Calculated properties

Calculations on an O atom (bonded to 2 In, 1 Ga and 1 Zn; 3.01 Å from the defect) at an O vacancy (charge 0; the missing O was bonded to 2 In and 1 Zn; nearest metals In at 2.0 Å, Zn at 2.3 Å, In at 2.6 Å, Zn at 2.6 Å and In at 3.0 Å) in amorphous multicomponent oxide with In, Ga and Zn cations in a mole ratio of 2:1:3 with r²SCAN (remark: not checked against measurements; a learned potential made the glass; it may ionize in a larger cell; with the core hole its sign may differ) yield an O 1s binding energy shift without final-state effects, relative to the O average in the defect-free film of 0.63 eV and a defect-induced initial-state shift in the O 1s binding energy of the same atom of 0.20 eV.
With r²SCAN, we obtain for an O atom (bonded to 2 In and 1 Ga; 3.29 Å from the defect) at interstitial H (charge +1; as a hydroxyl; nearest metals Ga at 2.3 Å, In at 2.4 Å, Ga at 2.5 Å, In at 2.7 Å and Ga at 2.8 Å) in a-In-Ga-O (cation ratio In:Ga = 1:5) (remark: not checked against measurements; a learned potential made the glass; without the cell's charged background, about 0.2 eV higher per unit of positive charge; with the core hole its sign may differ) an O 1s binding energy shift without final-state effects, relative to the O average in the defect-free film of -0.38 eV and a defect-induced initial-state shift in the O 1s binding energy of the same atom of 0.27 eV.
Calculations on an O atom (bonded to 3 In; 3.57 Å from the defect) at an O vacancy (charge +2; the missing O was bonded to 3 In and 1 Zn; nearest metals In at 2.2 Å, Zn at 2.2 Å, In at 2.5 Å, In at 2.5 Å and Zn at 3.2 Å) in amorphous In-Zn oxide (In:Zn = 1:2) with r²SCAN (remark: not checked against measurements; a learned potential made the glass; includes a lasting rearrangement of the glass; without the cell's charged background, about 0.2 eV higher per unit of positive charge; with the core hole its sign may differ) yield an O 1s binding energy shift without final-state effects, relative to the O average in the defect-free film of -0.14 eV and a defect-induced initial-state shift in the O 1s binding energy of the same atom of 0.12 eV.
Calculations on an O atom (bonded to 1 In, 1 Ga and 2 Zn; 2.81 Å from the defect) at an O vacancy with one H 2.7 Å away (charge -1; as H on metal; the missing O was bonded to 1 In and 3 Zn; the metals nearest to the vacant site are In at 1.4 Å, Zn at 2.2 Å, Zn at 2.4 Å, Zn at 3.0 Å and In at 3.2 Å) in InGaZnO$_4$ in the amorphous state with r²SCAN (remark: not checked against measurements; a learned potential made the glass; metals trap two of the electrons, and in HSE06 such forms are almost never as stable as charge +1; includes a lasting rearrangement of the glass; without the cell's charged background, about 0.2 eV higher per unit of positive charge; with the core hole its sign may differ) yield an O 1s binding energy shift without final-state effects, relative to the O average in the defect-free film of 0.18 eV and a defect-induced initial-state shift in the O 1s binding energy of the same atom of 0.15 eV.
Calculations on an O atom (bonded to 1 In, 2 Ga and 1 Zn; 2.67 Å from the defect) at an O vacancy holding one H (charge -1; as H on metal; the missing O was bonded to 1 In and 2 Ga; nearest metals Ga at 1.7 Å, Ga at 2.1 Å, Ga at 2.5 Å, In at 3.2 Å and In at 3.4 Å) in amorphous multicomponent oxide with In, Ga and Zn cations in a mole ratio of 1:2:1 with r²SCAN (remark: not checked against measurements; a learned potential made the glass; metals trap two of the electrons, and in HSE06 such forms are almost never as stable as charge +1; includes a lasting rearrangement of the glass; without the cell's charged background, about 0.2 eV higher per unit of positive charge; with the core hole its sign may differ) yield an O 1s binding energy shift without final-state effects, relative to the O average in the defect-free film of -0.38 eV and a defect-induced initial-state shift in the O 1s binding energy of the same atom of -0.11 eV.
Calculations on an O atom (bonded to 3 Ga; to 1 In and 3 Ga without the defect; 3.03 Å from the defect) at an O vacancy holding one H (charge +1; as H on metal; the missing O was bonded to 3 In and 1 Ga; nearest metals In at 2.5 Å, In at 2.5 Å, In at 2.7 Å, Ga at 2.7 Å and In at 3.0 Å) in a-In-Ga-O (cation ratio In:Ga = 1:1) with r²SCAN (remark: not checked against measurements; a learned potential made the glass; includes a lasting rearrangement of the glass; without the cell's charged background, about 0.2 eV higher per unit of positive charge; with the core hole its sign may differ) yield an O 1s binding energy shift without final-state effects, relative to the O average in the defect-free film of 0.04 eV and a defect-induced initial-state shift in the O 1s binding energy of the same atom of -0.40 eV.
With r²SCAN, we obtain for an O atom (bonded to 4 In; 2.91 Å from the defect) at an O vacancy holding two H (charge 0; as two H on metals; the missing O was bonded to 3 In; nearest metals In at 1.8 Å, In at 2.3 Å, In at 2.4 Å, In at 3.1 Å and In at 3.3 Å) in a-In-Zn-O (cation ratio In:Zn = 5:1) (remark: not checked against measurements; a learned potential made the glass; with the core hole its sign may differ) an O 1s binding energy shift without final-state effects, relative to the O average in the defect-free film of 0.10 eV and a defect-induced initial-state shift in the O 1s binding energy of the same atom of -0.07 eV.
With r²SCAN, we obtain for an O atom (bonded to 1 In and 2 Zn; 2.92 Å from the defect) at interstitial H (charge -1; as H on metal; nearest metals Zn at 1.6 Å, Zn at 1.7 Å, Zn at 2.9 Å, Zn at 3.1 Å and Zn at 3.2 Å) in amorphous In-Ga-Zn oxide (In:Ga:Zn = 1:3:6) (remark: not checked against measurements; a learned potential made the glass; usually not the lowest form at this charge; includes a lasting rearrangement of the glass; without the cell's charged background, about 0.2 eV higher per unit of positive charge; with the core hole its sign may differ) an O 1s binding energy shift without final-state effects, relative to the O average in the defect-free film of -0.31 eV and a defect-induced initial-state shift in the O 1s binding energy of the same atom of -0.09 eV.
With r²SCAN, we obtain for an O atom (bonded to 2 Ga and 1 Zn; 2.64 Å from the defect) at an O vacancy (charge 0; the missing O was bonded to 2 In and 1 Ga; nearest metals In at 1.6 Å, Ga at 1.7 Å, In at 2.2 Å, In at 3.1 Å and Zn at 3.5 Å) in amorphous multicomponent oxide with In, Ga and Zn cations in a mole ratio of 3:1:1 (remark: not checked against measurements; a learned potential made the glass; with the core hole its sign may differ) an O 1s binding energy shift without final-state effects, relative to the O average in the defect-free film of 0.49 eV and a defect-induced initial-state shift in the O 1s binding energy of the same atom of 0.19 eV.
Calculations on an O atom (bonded to 1 Ga and 3 Zn; 3.34 Å from the defect) at interstitial H (charge -1; as H on metal; nearest metals Zn at 1.7 Å, Zn at 1.8 Å, Zn at 2.9 Å, Zn at 3.0 Å and Ga at 3.1 Å) in amorphous Ga-Zn oxide (Ga:Zn = 1:5) with r²SCAN (remark: not checked against measurements; a learned potential made the glass; usually not the lowest form at this charge; without the cell's charged background, about 0.2 eV higher per unit of positive charge; with the core hole its sign may differ) yield an O 1s binding energy shift without final-state effects, relative to the O average in the defect-free film of 0.59 eV and a defect-induced initial-state shift in the O 1s binding energy of the same atom of 0.15 eV.
With r²SCAN, we obtain for an O atom (bonded to 2 In and 1 Ga; 2.85 Å from the defect) at interstitial H (charge -1; as H on metal; nearest metals In at 2.0 Å, In at 2.0 Å, Zn at 2.6 Å, Zn at 3.0 Å and Ga at 3.2 Å) in amorphous multicomponent oxide with In, Ga and Zn cations in a mole ratio of 5:1:3 (remark: not checked against measurements; a learned potential made the glass; usually not the lowest form at this charge; without the cell's charged background, about 0.2 eV higher per unit of positive charge; with the core hole its sign may differ) an O 1s binding energy shift without final-state effects, relative to the O average in the defect-free film of -0.26 eV and a defect-induced initial-state shift in the O 1s binding energy of the same atom of -0.14 eV.
Calculations on an O atom (neighbours In at 2.02 Å (which has 4 O), In at 2.09 Å (5 O), In at 2.12 Å (4 O); 3.28 Å from the defect) at interstitial H (charge -1; as H on metal; nearest metals In at 1.8 Å, In at 2.0 Å, Ga at 2.7 Å, In at 3.5 Å and In at 3.6 Å) in a-In-Ga-O (cation ratio In:Ga = 2:1) with r²SCAN (remark: not checked against measurements; a learned potential made the glass; usually not the lowest form at this charge; includes a lasting rearrangement of the glass; without the cell's charged background, about 0.2 eV higher per unit of positive charge; with the core hole its sign may differ) yield an O 1s binding energy shift without final-state effects, relative to the O average in the defect-free film of 0.57 eV and a defect-induced initial-state shift in the O 1s binding energy of the same atom of 0.39 eV.
Calculations on an O atom (bonded to 2 In and 2 Ga; 2.86 Å from the defect) at an O vacancy with one H 4.1 Å away (charge -1; as H on metal; the missing O was bonded to 3 In and 1 Ga; the metals nearest to the vacant site are In at 1.6 Å, In at 1.7 Å, In at 2.5 Å, In at 3.3 Å and In at 3.4 Å) in amorphous In-Ga-Zn oxide (In:Ga:Zn = 4:1:1) with r²SCAN (remark: not checked against measurements; a learned potential made the glass; it may ionize in a larger cell; metals trap two of the electrons, and in HSE06 such forms are almost never as stable as charge +1; without the cell's charged background, about 0.2 eV higher per unit of positive charge; with the core hole its sign may differ) yield an O 1s binding energy shift without final-state effects, relative to the O average in the defect-free film of 0.23 eV and a defect-induced initial-state shift in the O 1s binding energy of the same atom of -0.11 eV.
Calculations on an O atom (bonded to 3 In and 1 Zn; to 4 In without the defect; 3.03 Å from the defect) at an O vacancy (charge +2; the missing O was bonded to 4 In; nearest metals In at 2.4 Å, In at 2.4 Å, In at 2.7 Å, In at 2.9 Å and Zn at 3.6 Å) in a-In-Zn-O (cation ratio In:Zn = 2:1) with r²SCAN (remark: not checked against measurements; a learned potential made the glass; without the cell's charged background, about 0.2 eV higher per unit of positive charge; with the core hole its sign may differ) yield an O 1s binding energy shift without final-state effects, relative to the O average in the defect-free film of 0.28 eV and a defect-induced initial-state shift in the O 1s binding energy of the same atom of -0.14 eV.
Calculations on an O atom (bonded to 3 In and 1 Ga; 2.95 Å from the defect) at an O vacancy (charge +2; the missing O was bonded to 3 In and 1 Ga; nearest metals Ga at 2.2 Å, In at 2.3 Å, In at 2.8 Å and Ga at 3.9 Å) in amorphous In-Ga-Zn oxide (In:Ga:Zn = 10:1:1) with r²SCAN (remark: not checked against measurements; a learned potential made the glass; includes a lasting rearrangement of the glass; without the cell's charged background, about 0.2 eV higher per unit of positive charge; with the core hole its sign may differ) yield an O 1s binding energy shift without final-state effects, relative to the O average in the defect-free film of 0.56 eV and a defect-induced initial-state shift in the O 1s binding energy of the same atom of 0.03 eV.
Calculations on an O atom (bonded to 4 Zn; 2.98 Å from the defect) at an O vacancy holding one H (charge -1; as H on metal; the missing O was bonded to 2 In and 1 Zn; nearest metals In at 1.7 Å, Zn at 1.8 Å, In at 2.6 Å, Zn at 2.8 Å and In at 3.0 Å) in a-In-Zn-O (cation ratio In:Zn = 1:5) with r²SCAN (remark: not checked against measurements; a learned potential made the glass; it may ionize in a larger cell; metals trap two of the electrons, and in HSE06 such forms are almost never as stable as charge +1; without the cell's charged background, about 0.2 eV higher per unit of positive charge; with the core hole its sign may differ) yield an O 1s binding energy shift without final-state effects, relative to the O average in the defect-free film of 0.09 eV and a defect-induced initial-state shift in the O 1s binding energy of the same atom of 0.00 eV.
Calculations on an O atom (bonded to 2 In and 1 Ga; 3.13 Å from the defect) at an O vacancy with one H 2.4 Å away (charge -1; as H on metal; the missing O was bonded to 1 In, 1 Ga and 2 Zn; the metals nearest to the vacant site are Zn at 1.5 Å, Zn at 1.6 Å, In at 2.0 Å, Ga at 3.0 Å and Ga at 3.6 Å) in amorphous multicomponent oxide with In, Ga and Zn cations in a mole ratio of 1:1:2 with r²SCAN (remark: not checked against measurements; a learned potential made the glass; it may ionize in a larger cell; metals trap two of the electrons, and in HSE06 such forms are almost never as stable as charge +1; includes a lasting rearrangement of the glass; without the cell's charged background, about 0.2 eV higher per unit of positive charge; with the core hole its sign may differ) yield an O 1s binding energy shift without final-state effects, relative to the O average in the defect-free film of 0.13 eV and a defect-induced initial-state shift in the O 1s binding energy of the same atom of -0.10 eV.
With r²SCAN, we obtain for an O atom (bonded to 1 In and 2 Ga; 1.86 Å from the defect) at interstitial H (charge -1; as a hydroxyl; nearest metals Ga at 2.4 Å, Ga at 2.5 Å, Ga at 2.7 Å, Ga at 2.8 Å and In at 3.2 Å) in a-In-Ga-O (cation ratio In:Ga = 1:2) (remark: not checked against measurements; a learned potential made the glass; it may ionize in a larger cell; metals trap two of the electrons, and in HSE06 such forms are almost never as stable as charge +1; without the cell's charged background, about 0.2 eV higher per unit of positive charge; with the core hole its sign may differ) an O 1s binding energy shift without final-state effects, relative to the O average in the defect-free film of -0.55 eV and a defect-induced initial-state shift in the O 1s binding energy of the same atom of 0.31 eV.
Calculations on an O atom (neighbours Ga at 1.77 Å (which has 4 O), Ga at 1.79 Å (4 O); 2.09 Å from the defect) at an O vacancy (charge +2; the missing O was bonded to 3 Ga; nearest metals Ga at 1.6 Å, Ga at 2.2 Å, Ga at 2.6 Å, Ga at 3.3 Å and Ga at 3.4 Å) in a-Ga-Zn-O (cation ratio Ga:Zn = 5:1) with r²SCAN (remark: not checked against measurements; a learned potential made the glass; includes a lasting rearrangement of the glass; without the cell's charged background, about 0.2 eV higher per unit of positive charge; with the core hole its sign may differ) yield an O 1s binding energy shift without final-state effects, relative to the O average in the defect-free film of -0.21 eV and a defect-induced initial-state shift in the O 1s binding energy of the same atom of -0.67 eV.
With r²SCAN, we obtain for an O atom (bonded to 1 In and 2 Ga; 2.60 Å from the defect) at interstitial H (charge -1; as H on metal; nearest metals Ga at 1.6 Å, In at 2.6 Å, Ga at 2.7 Å, Zn at 2.7 Å and Ga at 2.8 Å) in amorphous multicomponent oxide with In, Ga and Zn cations in a mole ratio of 2:1:1 (remark: not checked against measurements; a learned potential made the glass; usually not the lowest form at this charge; without the cell's charged background, about 0.2 eV higher per unit of positive charge; with the core hole its sign may differ) an O 1s binding energy shift without final-state effects, relative to the O average in the defect-free film of -0.33 eV and a defect-induced initial-state shift in the O 1s binding energy of the same atom of -0.15 eV.
Calculations on an O atom (bonded to 3 In; 3.02 Å from the defect) at interstitial H (charge -1; as H on metal; nearest metals In at 1.8 Å, Zn at 2.0 Å, Ga at 2.7 Å, In at 2.8 Å and Zn at 2.9 Å) in amorphous multicomponent oxide with In, Ga and Zn cations in a mole ratio of 3:1:2 with r²SCAN (remark: not checked against measurements; a learned potential made the glass; usually not the lowest form at this charge; includes a lasting rearrangement of the glass; without the cell's charged background, about 0.2 eV higher per unit of positive charge; with the core hole its sign may differ) yield an O 1s binding energy shift without final-state effects, relative to the O average in the defect-free film of -0.15 eV and a defect-induced initial-state shift in the O 1s binding energy of the same atom of -0.15 eV.
With r²SCAN, we obtain for an O atom (bonded to 1 In, 1 Ga and 2 Zn; to 1 In, 1 Ga and 1 Zn without the defect; 3.82 Å from the defect) at interstitial H (charge -1; as a hydroxyl; nearest metals Ga at 2.4 Å, In at 2.7 Å, Ga at 3.0 Å, Ga at 3.3 Å and Ga at 3.4 Å) in amorphous multicomponent oxide with In, Ga and Zn cations in a mole ratio of 1:4:1 (remark: not checked against measurements; a learned potential made the glass; metals trap two of the electrons, and in HSE06 such forms are almost never as stable as charge +1; includes a lasting rearrangement of the glass; without the cell's charged background, about 0.2 eV higher per unit of positive charge; with the core hole its sign may differ) an O 1s binding energy shift without final-state effects, relative to the O average in the defect-free film of 0.51 eV and a defect-induced initial-state shift in the O 1s binding energy of the same atom of 1.03 eV.
With r²SCAN, we obtain for an O atom (bonded to 3 Ga; 1.76 Å from the defect) at an O vacancy (charge +2; the missing O was bonded to 3 Ga; nearest metals Ga at 1.8 Å, Ga at 2.5 Å, Ga at 2.5 Å, Ga at 2.5 Å and Ga at 3.1 Å) in Ga$_2$O$_3$ in the amorphous state (remark: not checked against measurements; a learned potential made the glass; includes a lasting rearrangement of the glass; without the cell's charged background, about 0.2 eV higher per unit of positive charge; with the core hole its sign may differ) an O 1s binding energy shift without final-state effects, relative to the O average in the defect-free film of 0.87 eV and a defect-induced initial-state shift in the O 1s binding energy of the same atom of 0.76 eV.
Calculations on an O atom (bonded to 3 In; 1.94 Å from the defect) at interstitial H (charge +1; as a hydroxyl; nearest metals Ga at 2.5 Å, In at 2.6 Å, In at 2.9 Å, In at 3.0 Å and In at 3.1 Å) in amorphous In-Ga oxide (In:Ga = 3:1) with r²SCAN (remark: not checked against measurements; a learned potential made the glass; without the cell's charged background, about 0.2 eV higher per unit of positive charge; with the core hole its sign may differ) yield an O 1s binding energy shift without final-state effects, relative to the O average in the defect-free film of -0.14 eV and a defect-induced initial-state shift in the O 1s binding energy of the same atom of 0.31 eV.
Calculations on an O atom (bonded to 1 Ga and 2 Zn; 3.17 Å from the defect) at an O vacancy with one H 3.9 Å away (charge -1; as H on metal; the missing O was bonded to 4 Zn; the metals nearest to the vacant site are Zn at 1.6 Å, Zn at 1.8 Å, Zn at 1.9 Å, Zn at 2.1 Å and Zn at 2.9 Å) in a-Ga-Zn-O (cation ratio Ga:Zn = 1:2) with r²SCAN (remark: not checked against measurements; a learned potential made the glass; it may ionize in a larger cell; metals trap two of the electrons, and in HSE06 such forms are almost never as stable as charge +1; without the cell's charged background, about 0.2 eV higher per unit of positive charge; with the core hole its sign may differ) yield an O 1s binding energy shift without final-state effects, relative to the O average in the defect-free film of -0.47 eV and a defect-induced initial-state shift in the O 1s binding energy of the same atom of -0.29 eV.
With r²SCAN, we obtain for an O atom (bonded to 1 In and 3 Zn; 3.63 Å from the defect) at an O vacancy (charge 0; the missing O was bonded to 2 In and 1 Zn; nearest metals In at 2.0 Å, In at 2.1 Å, Zn at 2.6 Å, Zn at 2.8 Å and Zn at 3.4 Å) in a-In-Zn-O (cation ratio In:Zn = 1:3) (remark: not checked against measurements; a learned potential made the glass; it may ionize in a larger cell; with the core hole its sign may differ) an O 1s binding energy shift without final-state effects, relative to the O average in the defect-free film of -0.41 eV and a defect-induced initial-state shift in the O 1s binding energy of the same atom of -0.03 eV.
With r²SCAN, we obtain for an O atom (bonded to 3 Ga; 3.96 Å from the defect) at an O vacancy with one H 4.1 Å away (charge -1; as H on metal; the missing O was bonded to 2 Ga and 1 Zn; the metals nearest to the vacant site are Zn at 1.3 Å, Ga at 1.4 Å, Ga at 2.5 Å, Ga at 3.3 Å and Ga at 3.7 Å) in a-Ga-Zn-O (cation ratio Ga:Zn = 2:1) (remark: not checked against measurements; a learned potential made the glass; metals trap two of the electrons; includes a lasting rearrangement of the glass; without the cell's charged background, about 0.2 eV higher per unit of positive charge; with the core hole its sign may differ) an O 1s binding energy shift without final-state effects, relative to the O average in the defect-free film of 0.54 eV and a defect-induced initial-state shift in the O 1s binding energy of the same atom of 0.12 eV.
Calculations on an O atom (bonded to 3 In; 3.88 Å from the defect) at interstitial H (charge -1; as a hydroxyl; nearest metals In at 2.3 Å, In at 2.6 Å, In at 2.7 Å, In at 2.9 Å and In at 3.0 Å) in amorphous In2O3 with r²SCAN (remark: not checked against measurements; a learned potential made the glass; metals trap two of the electrons, and in HSE06 such forms are almost never as stable as charge +1; includes a lasting rearrangement of the glass; without the cell's charged background, about 0.2 eV higher per unit of positive charge; with the core hole its sign may differ) yield an O 1s binding energy shift without final-state effects, relative to the O average in the defect-free film of -0.44 eV and a defect-induced initial-state shift in the O 1s binding energy of the same atom of -0.01 eV.
Calculations on an O atom (bonded to 2 In and 1 Ga; 2.70 Å from the defect) at interstitial H (charge -1; as a hydroxyl; nearest metals In at 2.5 Å, In at 2.6 Å, Ga at 2.6 Å, In at 2.6 Å and In at 2.8 Å) in amorphous In-Ga-Zn oxide (In:Ga:Zn = 3:2:1) with r²SCAN (remark: not checked against measurements; a learned potential made the glass; it may ionize in a larger cell; metals trap two of the electrons, and in HSE06 such forms are almost never as stable as charge +1; without the cell's charged background, about 0.2 eV higher per unit of positive charge; with the core hole its sign may differ) yield an O 1s binding energy shift without final-state effects, relative to the O average in the defect-free film of -0.34 eV and a defect-induced initial-state shift in the O 1s binding energy of the same atom of -0.17 eV.
Calculations on an O atom (bonded to 1 In and 3 Zn; 3.84 Å from the defect) at an O vacancy (charge 0; the missing O was bonded to 1 In, 1 Ga and 2 Zn; nearest metals Ga at 1.4 Å, Zn at 1.6 Å, Zn at 1.7 Å, In at 2.7 Å and Zn at 3.3 Å) in amorphous multicomponent oxide with In, Ga and Zn cations in a mole ratio of 5:1:6 with r²SCAN (remark: not checked against measurements; a learned potential made the glass; with the core hole its sign may differ) yield an O 1s binding energy shift without final-state effects, relative to the O average in the defect-free film of 0.46 eV and a defect-induced initial-state shift in the O 1s binding energy of the same atom of -0.01 eV.
Calculations on an O atom (bonded to 2 Ga and 1 Zn; 3.49 Å from the defect) at interstitial H (charge -1; as H on metal; nearest metals Zn at 1.6 Å, Zn at 1.7 Å, Ga at 2.8 Å, Ga at 3.3 Å and Zn at 3.4 Å) in a-Ga-Zn-O (cation ratio Ga:Zn = 1:1) with r²SCAN (remark: not checked against measurements; a learned potential made the glass; usually not the lowest form at this charge; includes a lasting rearrangement of the glass; without the cell's charged background, about 0.2 eV higher per unit of positive charge; with the core hole its sign may differ) yield an O 1s binding energy shift without final-state effects, relative to the O average in the defect-free film of -0.41 eV and a defect-induced initial-state shift in the O 1s binding energy of the same atom of -0.09 eV.
Calculations on an O atom (neighbours Ga at 1.84 Å (which has 4 O), Zn at 1.95 Å (4 O), Zn at 1.98 Å (5 O), Zn at 2.29 Å (4 O); 3.01 Å from the defect) at interstitial H (charge -1; as H on metal; nearest metals Zn at 1.6 Å, Zn at 1.7 Å, In at 2.9 Å, In at 2.9 Å and Zn at 3.0 Å) in amorphous multicomponent oxide with In, Ga and Zn cations in a mole ratio of 1:1:4 with r²SCAN (remark: not checked against measurements; a learned potential made the glass; usually not the lowest form at this charge; without the cell's charged background, about 0.2 eV higher per unit of positive charge; with the core hole its sign may differ) yield an O 1s binding energy shift without final-state effects, relative to the O average in the defect-free film of 0.26 eV and a defect-induced initial-state shift in the O 1s binding energy of the same atom of 0.18 eV.